r²SCAN+rVV10 run on Hg3As2Br2 [P-1] finished: hole mass m_h at 12° off the b-axis = 0.26 m_0, hole effective mass m_h* at 12° from the (100) normal = 0.58 m_0, effective mass of holes at 6° to the ab-plane normal = 2.6 m_0
r²SCAN+rVV10 run on Ba4PdP2 [I-42d] finished: hole effective mass m_h* in the (001) plane = 0.76 m_0, effective hole mass along the crystallographic c axis = 0.16 m_0
r²SCAN+rVV10 run on monoclinic Sn5BaTe6 [C2/m] finished: effective mass of holes at 4° to the ab-plane normal = 0.11 m_0, hole eff. mass (b direction) = 0.15 m_0, hole effective mass at 4° from the a axis = 0.23 m_0
r²SCAN+U run on triclinic TiK3F6 [P-1] finished: effective mass of holes in the [110] direction = 34 m_0
r2SCAN run on orthorhombic TiLaSe3 [Pnma] finished: hole eff. mass (b direction) = 1.2 m_0, m*_h,a = 14 m_0, effective hole mass along the crystallographic c axis = 41 m_0
r2SCAN run on orthorhombic La4As2O3S6 [Iba2] finished: effective hole mass along the crystallographic c axis = 1.5 m_0, m*_h,a = 2.1 m_0, hole eff. mass (b direction) = 3.9 m_0
r2SCAN run on Y2ZnTiO6 [P21/c] finished: hole eff. mass (b direction) = 2.1 m_0, m*_h,a = 3.0 m_0, effective hole mass along the ab-plane normal = 9.4 m_0
r²SCAN+rVV10 run on triclinic C9H21CuIN3 [P-1] finished: hole eff. mass (b direction) = 16 m_0
r2SCAN run on KAg2PS4 [I-42m] finished: hole effective mass m_h* in the (001) plane = 0.60 m_0, effective hole mass along the crystallographic c axis = 0.64 m_0
r²SCAN+U run on monoclinic FeAgF5 [C2/c] finished: hole effective mass at 3° from [101] = 1.8 m_0, hole eff. mass (b direction) = 2.4 m_0, hole effective mass at 13° from [10−1] = 10 m_0
r²SCAN+rVV10 run on monoclinic Pd2SrF6 [C2/m] finished: hole eff. mass (b direction) = 3.6 m_0, effective hole mass along the crystallographic c axis = 10 m_0
r²SCAN+rVV10 run on trigonal La2SiBr2 [P-3m1] finished: hole effective mass m_h* in the (001) plane = 1.2 m_0, effective hole mass along the crystallographic c axis = 33 m_0
r2SCAN run on orthorhombic AgLa2SbS5 [Cmc21] finished: hole eff. mass (b direction) = 0.63 m_0, effective hole mass along the crystallographic c axis = 0.79 m_0, m*_h,a = 1.1 m_0
r2SCAN run on orthorhombic Ga3RbP6O20 [C2221] finished: m*_h,a = 5.1 m_0, effective hole mass along the crystallographic c axis = 11 m_0
r²SCAN+U run on monoclinic MoSc2Na2O6 [C2/m] finished: hole effective mass at 18° from the a axis = 1.8 m_0, hole eff. mass (b direction) = 3.6 m_0, effective mass of holes at 18° to the ab-plane normal = 4.4 m_0
r²SCAN+rVV10 run on monoclinic TlKS [P21/m] finished: hole eff. mass (b direction) = 0.61 m_0, hole effective mass at 2° from the a axis = 1.0 m_0, effective mass of holes at 2° to the ab-plane normal = 3.4 m_0
r2SCAN run on ZnBe3O4 [I-42m] finished: hole effective mass m_h* in the (001) plane = 1.5 m_0, effective hole mass along the crystallographic c axis = 2.1 m_0
r²SCAN+rVV10 run on C4H12N2O13Sr2 [P-1] finished: effective mass of holes in the [101] direction = 3.2 m_0
r2SCAN run on rhombohedral Hf3Ag2OF12 [R-3m] finished: hole effective mass m_h* in the (001) plane = 19 m_0
r²SCAN+rVV10 run on RbKPoSe4 [Cm] finished: hole eff. mass (b direction) = 0.31 m_0, effective mass of holes at 7° to the ab-plane normal = 0.67 m_0, hole effective mass at 7° from the a axis = 1.5 m_0
r2SCAN run on monoclinic KGaS2O8 [C2/m] finished: hole eff. mass (b direction) = 1.8 m_0, hole effective mass at 2° from [10−1] = 3.5 m_0, effective mass of holes in the [101] direction = 16 m_0
r2SCAN run on monoclinic AgKP2O6 [P21/c] finished: hole effective mass at 24° from [101] = 9.1 m_0, hole eff. mass (b direction) = 12 m_0
r2SCAN run on hexagonal AuBiO2 [P63/mmc] finished: hole effective mass m_h* in the (001) plane = 2.4 m_0, effective hole mass along the crystallographic c axis = 0.83 m_0
r2SCAN run on orthorhombic CmSeCl [Pnma] finished: effective hole mass along the crystallographic c axis = 0.47 m_0, hole eff. mass (b direction) = 2.2 m_0, m*_h,a = 3.2 m_0
r2SCAN run on monoclinic InAcLaN3 [P21/m] finished: m*_h,a = 0.44 m_0, hole eff. mass (b direction) = 5.3 m_0, effective hole mass along the ab-plane normal = 11 m_0
r²SCAN+rVV10 run on monoclinic SnUSe3 [P21/m] finished: m_h at 13° to [001] = 0.51 m_0, hole eff. mass (b direction) = 0.55 m_0, hole effective mass m_h* at 13° from the (100) normal = 1.2 m_0
r²SCAN+rVV10 run on monoclinic C12H8Ca2O6 [P21/c] finished: hole eff. mass (b direction) = 3.3 m_0, effective hole mass along the crystallographic c axis = 3.7 m_0
r²SCAN+rVV10 run on monoclinic CdHgPCl2 [C2/m] finished: hole effective mass at 2° from the a axis = 0.53 m_0, hole eff. mass (b direction) = 0.65 m_0, effective mass of holes at 2° to the ab-plane normal = 6.8 m_0
r²SCAN+rVV10 run on hexagonal ZnTe [P63mc] finished: hole effective mass m_h* in the (001) plane = 0.69 m_0, effective hole mass along the crystallographic c axis = 0.93 m_0 [measured: ZnTe (F-43m): hole mass 0.65 m_e (298 K); ZnTe (zincblende, F-43m): hole mass 0.65 m_e (300 K)]
r²SCAN+U run on triclinic Ti4La3BaO12 [P1] finished: hole effective mass at 13° from [110] = 3.1 m_0, hole effective mass at 12° from [1−10] = 4.0 m_0, effective mass of holes at 2° to the ab-plane normal = 17 m_0
r2SCAN run on monoclinic LiGeVO5 [P21/m] finished: m_h at 11° to [001] = 1.4 m_0, hole eff. mass (b direction) = 1.9 m_0, hole effective mass m_h* at 11° from the (100) normal = 13 m_0
r²SCAN+rVV10 run on triclinic C11H19ClNNbOSi [P-1] finished: hole mass m_h at 2° off the b-axis = 3.5 m_0, hole effective mass at 6° from [10−1] = 14 m_0